{"compound": "a-SiO₂ (4.1 OH/nm²)", "system": "C atom (in C4H10AlO; bonded to 3 H and Al) of reacted AlMe2(OiPr) (split into C4H10AlO (on O) and CH3 (on Si)), adsorption density 0.69 nm⁻²", "method": "r2SCAN on r2SCAN+rVV10 geometries", "remark": "one small patch, and a learned potential made the glass; the surface is metastable, as it has a lower form; other products may be lower", "ground-state partial charge on C from Bader analysis [e]": -0.78, "Bader charge on core-ionised C, counting the hole's positive charge [e]": -1.42, "screening electrons gained by the adsorbate with the core hole (Bader count, which overstates charge transfer)": 0.11}
{"compound": "clean (100) surface of TiN", "system": "C atom (in C3H9Si; bonded to 3 H and Si; one of 3 alike) of the adsorbed product of the step SiMe3(NMe2) → SiMe3* + NMe2*, adsorption density 0.86 nm⁻²", "method": "r2SCAN on r2SCAN+rVV10 geometries", "remark": "the product may have lower forms; the hole is probably overscreened in this small cell", "Bader charge on core-ionised C, counting the hole's positive charge [e]": -1.46, "screening electrons gained by the adsorbate with the core hole (Bader count, which overstates charge transfer)": 0.53}
{"compound": "O(2×2)/Ru(0001) surface with hcp-site O at 1/4 ML coverage", "system": "C atom (in C7H5O2Ru; bonded to H, 2 C and Ru; one of 5 alike) of reacted RuCpEt(CO)2 (split into C7H5O2Ru (on Ru) and C2H5 (on Ru)), adsorption density 0.99 nm⁻²", "method": "r2SCAN on r2SCAN+rVV10 geometries", "remark": "other products may be lower", "ground-state partial charge on C from Bader analysis [e]": -0.14, "Bader charge on core-ionised C, counting the hole's positive charge [e]": -1.23, "screening electrons gained by the adsorbate with the core hole (Bader count, which overstates charge transfer)": 0.81, "max–min spread in initial-state C 1s chemical shifts among like atoms [eV]": 0.08}
{"compound": "bare Ir(111)", "system": "C atom (in C14H17Ru; bonded to 3 H and C; 4.9 Å above the adsorbate-free surface's top heavy atom) of reacted Ru(EtCp)2 (split into C14H17Ru (on Ir) and H (on Ir)), coverage 0.98 per nm²", "method": "r2SCAN on r2SCAN+rVV10 geometries", "remark": "other products may be lower", "ground-state partial charge on C from Bader analysis [e]": 0.00}
{"compound": "Si", "space_group": "Fd3̄m, No. 227", "system": "C substituting for Si at an extrinsic stacking fault (ESF) on (111), charge state 0", "method": "r2SCAN (VASP)", "carbon Bader net charge at the nearest site to the fault plane [e]": -2.4, "distance from C on the site closest to the fault plane to its nearest Si neighbor [Å]": 2.010, "off-site shift Δr(C) at the site closest to the fault [Å]": 0.00, "Bader charge on C in the bulk-like region far from the fault [e]": -2.4, "smallest carbon–silicon separation well away from the fault [Å]": 2.011, "off-center displacement of C far from the fault [Å]": 0.00}
{"compound": "clean (010) face of orthorhombic NiSi (Pnma, shortest axis b)", "system": "C atom (bonded to 3 H and C; one of 2 alike) of intact adsorbed iPrOH, adsorption density 0.89 nm⁻²", "method": "r2SCAN on r2SCAN+rVV10 geometries", "remark": "the thin slab distorts; the surface is metastable, as it has a lower form", "ground-state partial charge on C from Bader analysis [e]": 0.05, "max–min spread in initial-state C 1s chemical shifts among like atoms [eV]": 0.16}
{"compound": "gaseous carbon tetrachloride (CCl4)", "system": "C atom (bonded to 4 Cl), free molecule", "method": "r2SCAN on r2SCAN+rVV10 geometries", "ground-state partial charge on C from Bader analysis [e]": 0.54, "Bader charge on core-ionised C, counting the hole's positive charge [e]": -0.21}
{"compound": "hydroxylated (1̄11) surface of monoclinic HfO₂ with 2.3 terminal and 2.3 bridging OH groups per nm²", "system": "C atom (bonded to 3 H and In, and to Hf of the surface) of intact adsorbed InMe3, adsorption density 0.76 nm⁻²", "method": "r2SCAN on r2SCAN+rVV10 geometries", "ground-state partial charge on C from Bader analysis [e]": -0.45, "Bader charge on core-ionised C, counting the hole's positive charge [e]": -1.23, "screening electrons gained by the adsorbate with the core hole (Bader count, which overstates charge transfer)": 0.24}
{"compound": "bare Cu(111)", "system": "C atom (bonded to H and 2 C; one of 3 alike) of intact adsorbed pyridine, coverage 1.14 per nm²", "method": "r2SCAN on r2SCAN+rVV10 geometries", "remark": "a charge-transfer final state, so the main line may lie higher", "Bader charge on core-ionised C, counting the hole's positive charge [e]": -1.28, "screening electrons gained by the adsorbate with the core hole (Bader count, which overstates charge transfer)": 0.85}
{"compound": "NH₂/NH-terminated a-Si₃N₄ (4.3 NH₂ nm⁻², 4.3 NH nm⁻²)", "system": "C atom (in C3H9Si; bonded to 3 H and Si; one of 3 alike) of the adsorbed product of the step N-H* + SiMe3(NMe2) → N-SiMe3* + HNMe2, adsorption density 0.86 nm⁻²", "method": "r2SCAN on r2SCAN+rVV10 geometries", "remark": "one small patch, and a learned potential made the glass; the surface is metastable, as it has a lower form; the product may have lower forms", "ground-state partial charge on C from Bader analysis [e]": -0.71, "Bader charge on core-ionised C, counting the hole's positive charge [e]": -1.39, "screening electrons gained by the adsorbate with the core hole (Bader count, which overstates charge transfer)": 0.10, "max–min spread in initial-state C 1s chemical shifts among like atoms [eV]": 0.19}
{"compound": "anatase TiO₂(001) hydroxylated to 4.7 terminal OH groups/nm²", "system": "C atom (in C6H19N2Si, which has no bond to the surface; bonded to 3 H and N; C-N 1.46 Å) of reacted SiMe2(NMe2)2 (turned into C6H19N2Si (with H from the slab, with no bond to the surface)), adsorption density 0.78 nm⁻²", "method": "r2SCAN on r2SCAN+rVV10 geometries", "remark": "the real surface's full reconstruction is left out; other products may be lower", "ground-state partial charge on C from Bader analysis [e]": 0.36, "Bader charge on core-ionised C, counting the hole's positive charge [e]": -0.76, "screening electrons gained by the adsorbate with the core hole (Bader count, which overstates charge transfer)": 0.06}
{"compound": "bare α-Al₂O₃ (0001) substrate", "system": "C atom (bonded to 4 F) of intact adsorbed CF4, adsorption density 0.73 nm⁻²", "method": "r2SCAN on r2SCAN+rVV10 geometries", "ground-state partial charge on C from Bader analysis [e]": 2.61}
{"compound": "clean (110) surface of NiAl", "system": "C atom (bonded to 3 H and N; one of 8 alike) of intact adsorbed Sn(NMe2)4, adsorption density 1.08 nm⁻²", "method": "r2SCAN on r2SCAN+rVV10 geometries", "remark": "partly dissociated, with a bond stretched by over 18%", "ground-state partial charge on C from Bader analysis [e]": 0.31, "Bader charge on core-ionised C, counting the hole's positive charge [e]": -0.81, "screening electrons gained by the adsorbate with the core hole (Bader count, which overstates charge transfer)": 0.54, "max–min spread in initial-state C 1s chemical shifts among like atoms [eV]": 0.28}
{"compound": "H/Si₀.₅Ge₀.₅(100)-(2×1) with two H per dimer, one on each atom", "system": "C atom (in C2H5O; bonded to 3 H and C) of reacted MeCHO (turned into C2H5O (with H from the slab, on Si)), adsorption density 0.82 nm⁻²", "method": "r2SCAN on r2SCAN+rVV10 geometries", "remark": "one random arrangement of the alloy; other products may be lower", "ground-state partial charge on C from Bader analysis [e]": 0.08, "Bader charge on core-ionised C, counting the hole's positive charge [e]": -1.07, "screening electrons gained by the adsorbate with the core hole (Bader count, which overstates charge transfer)": 0.11}
{"compound": "bare Rh(111)", "system": "C atom (in C6H18N3Si; bonded to 3 H and N; C-N 1.45 Å) of reacted SiH(NMe2)3 (split into C6H18N3Si (on Rh) and H (on Rh)), coverage 1.01 per nm²", "method": "r2SCAN on r2SCAN+rVV10 geometries", "remark": "other products may be lower", "ground-state partial charge on C from Bader analysis [e]": 0.33}
{"compound": "bare amorphous InGaZnO4", "system": "C atom (bonded to 3 H and N; one of 6 alike) of intact adsorbed ZrCp(NMe2)3, coverage 0.86 per nm²", "method": "r2SCAN on r2SCAN+rVV10 geometries", "remark": "one small patch, and a learned potential made the glass; at best metastable, as a reacted form is lower", "ground-state partial charge on C from Bader analysis [e]": 0.31, "Bader charge on core-ionised C, counting the hole's positive charge [e]": -0.78, "screening electrons gained by the adsorbate with the core hole (Bader count, which overstates charge transfer)": 0.15, "max–min spread in initial-state C 1s chemical shifts among like atoms [eV]": 0.70}
{"compound": "clean Mo(110) surface", "system": "C atom (in C5H13O2Si; bonded to 3 H and C) of reacted Si(nPr)(OMe)3 (split into C5H13O2Si (on Mo) and CH3O (on Mo)), adsorption density 0.65 nm⁻²", "method": "r2SCAN on r2SCAN+rVV10 geometries", "remark": "other products may be lower", "ground-state partial charge on C from Bader analysis [e]": -0.02, "Bader charge on core-ionised C, counting the hole's positive charge [e]": -1.10, "screening electrons gained by the adsorbate with the core hole (Bader count, which overstates charge transfer)": 0.43}
{"compound": "hydroxylated w-ZnO(0001) with a bridging OH coverage of 5.6 nm⁻²", "system": "C atom (in C2H3O2; bonded to 2 O and C) of reacted acetic acid (split into C2H3O2 (on Zn) and H (on O)), adsorption density 0.92 nm⁻²", "method": "r2SCAN on r2SCAN+rVV10 geometries", "remark": "the slab has an unscreened polarization field; other products may be lower", "ground-state partial charge on C from Bader analysis [e]": 1.68}